formula; space group; case; theory; remark; result
a-InGaZnO (In:Ga:Zn = 1:1:4); -; O atom (bonded to 1 In and 3 Zn at 1.89 to 2.23 Å), defect-free quenched configuration #6; DFT-r2SCAN; "such values missed their lab check; a learned potential made the glass"; "oxygen-17 quadrupolar coupling C_Q -2.22 MHz; η (EFG) 0.78"
cubic AlRu; Pm3̄m; La dopant on an Al site, chemical potentials bounded by the elemental phases or spontaneous vacancy formation, competing compounds not considered; DFT-r2SCAN; not checked against measurements; "heat of solution of bulk lanthanum at the Ru-rich limit 1.61 eV; heat of solution of bulk lanthanum at the Al-rich limit 3.03 eV"
additional O atom in a-Ti₄₂Si₈N₅₀; -; mean of the per-cell values; r²SCAN on a learned potential's geometries; "a learned potential made the glass; too high, as those sites weren't relaxed in DFT"; median site-energy offset above the most stable site, excluding it 4.07 eV
fivefold site on the (011̄2) surface of CrF₃; -; top Cr atom (originally bonded to 5 F) carrying 1 CH3 (the surface has 1 F fewer), 1.27 nm² supercell; r²SCAN+rVV10; -; "Bader net atomic charge (NAC) of Cr 1.84 e; total Bader charge of the ligands -0.33 e; Δz of the Cr atom (positive outward) 0.24 Å; minimum bond length of the Cr atom to the surface 1.93 Å; number of surface bonds retained by the Cr atom 5"
reaction Ir(cod)(Cp)* → Ir(Cp)* + cod* on Ir(211) precovered with 5.5 H per nm²; -; 1.82 nm² cell, cod: 1,5-cyclooctadiene; RPBE//rev-vdW-DF2; "the barrier may be far too high, as the path may not begin at the reactant's lowest pose; the clean surface was searched harder than the layer; DFT didn't follow the whole path; the clean surface's value is doubtful"; change in transition-state energy from the clean surface, with both energies relative to the gas -2.97 eV
monoclinic HfO₂; P2₁/c; complex of a Ti dopant on a Hf site and a N dopant on an O site, charge 0, spin 1/2, on the O site with 3 Hf at a mean 2.08 Å, about C1 symmetry, nucleus: Hf with 6 O at 2.04 to 2.24 Å and 1 N at 2.16 Å, 2.16 Å from the atom with the most spin; r²SCAN on HSE06 geometries; "hardly checked against measurements for such a metal; this charge is never the stable one; the isotropic part lacks core polarization"; "¹⁷⁷Hf Fermi contact hyperfine interaction -21.1 MHz; dipolar ¹⁷⁷Hf hyperfine coupling constant T (A∥ = a_iso + 2T) 1.20 MHz"
a-InGaZnO (In:Ga:Zn = 1:3:2); -; free of defects; HSE06 on r²SCAN geometries; "such values missed their lab check, which had only other elements; a learned potential made the glass"; "mean ¹¹⁵In NQCC magnitude (C_Q, average of 8 quenched configurations) 220 MHz; mean absolute ¹¹⁵In quadrupolar coupling constant C_Q (minimum of 8 quenched samples) 186 MHz; mean absolute ¹¹⁵In quadrupolar coupling constant C_Q (maximum of 8 quenched samples) 265 MHz; 1σ inter-sample scatter of the mean ¹¹⁵In NQCC magnitude, C_Q, over 8 quenched models 23 MHz"
interstitial H in amorphous InGaZnO4 of low density (4.75 g/cm³); -; 168-atom sample no. 6; r²SCAN + transition-state theory; "a learned potential made the glass; the activation energy is too high, to judge by measurements"; "common logarithm of the defect's diffusion coefficient in cm² s⁻¹, charge state +1, 100 °C -19.5; common logarithm of the defect's diffusion coefficient in cm² s⁻¹, charge state +1, 200 °C -15.9; common logarithm of the defect's diffusion coefficient in cm² s⁻¹, charge state +1, 300 °C -13.4; common logarithm of the defect's diffusion coefficient in cm² s⁻¹, charge state +1, 400 °C -11.7"
alpha-TeO2; P41212; Sr on Te's site, with the pure elements as reservoirs; DFT-HSE06; not checked against measurements; "defect formation energy at mid-gap -4.57 eV; most stable charge state with the Fermi level at midgap -2 e; defect formation energy ΔH_D,q (q = -2, E_F = E_V) -0.37 eV"
zircon (O₄SiZr); -; In dopant on a Si site, chemical potentials referenced to the elemental phases; rev-vdW-DF2 with HSE06 band edges; "not converged with the cell's size; not checked against measurements"; "defect formation energy at mid-gap 6.74 eV; most stable charge state with the Fermi level at midgap -1 e"
(0001)-cut slab of B4 (wurtzite, P63mc) ZnO with 10 cationic layers and vacuum on both sides; -; 2×2 cell, 1 O²⁻ added on the positive face and 1 O²⁻ removed from the negative face per 36 Å² cell; r²SCAN+rVV10; "not checked against measurements; the relaxation didn't fully converge"; "mean M–(μ_3-O) bond distance on the face with positive bound charge 1.98 Å; average Bader charge on O atoms bonded to 3 cations at the positively polarized surface -1.17 e; mean M–(μ_4-O) bond distance on the face with positive bound charge 1.99 Å; average Bader charge on O atoms bonded to 4 cations at the positively polarized surface -1.26 e"
4H-SiC; P63mc; C on Si's site next to Ti on Si's site, 4H polytype, charge -1, C1 symmetry, local vibrational mode: the highest of 5, mostly of atoms other than the defect's C, in a phonon gap; PBEsol at r²SCAN's lattice; its lab check passed, but had no case like this; harmonic vibrational frequency (96-site supercell, single k-point) 700 cm-1
Al; Fm-3m; kink in the A step (close-packed, with a square microfacet) on the (111) surface, unreconstructed, from the vicinal (659) surface with kinks 9.9 Å apart and terraces 9.4 Å wide; r²SCAN+rVV10 on rescaled PBEsol geometries; "this method missed its lab check; not converged with the slab's thickness or the k-mesh"; "kink formation energy E_k 76 meV; estimated mean separation of thermally excited kinks (25 °C, independent-kink approximation) 3.0 nm; estimated mean separation of thermally excited kinks (200 °C, independent-kink approximation) 1.2 nm; estimated mean separation of thermally excited kinks (400 °C, independent-kink approximation) 0.81 nm"
Ge(100)-(2×1), with one OH and one H on each dimer, and every OH on the same side of the row, after replacing 2.3 OH per nm² by F; -; removal of one surface atom as GeF(g), 1.28 nm² cell; RPBE//r²SCAN+rVV10; "not checked against measurements; an upper bound"; energy of removal at the most favourable site found, using surface ligands where any are needed 3.52 eV
baddeleyite (O₂Zr); -; Cd dopant on a Zr site, charge -1, spin 1/2, about C1 symmetry, nucleus: Zr with 7 O at 2.06 to 2.29 Å, 2.15 Å from the atom with the most spin; PBEsol on HSE06 geometries; "this charge is never the stable one; the isotropic part lacks core polarization"; axial hyperfine parameter b of ⁹¹Zr (defined by A∥ = a + 2b) 0.41 MHz
Nb₂O₅ (amorphous); -; reaction Nb-O + H2S → Nb-SH + H-O of one molecule with one Nb-O bond, a single typical 1.86 Å bond between the attacked Nb (bound to 6 O) and the leaving O (bound to 2 Nb, bond angle 145°); PBE0-D3(BJ) on r²SCAN+rVV10 geometries; "a learned potential made the glass; the molecule splits at another bond first"; calculated Γ-point band gap of the product supercell 3.77 eV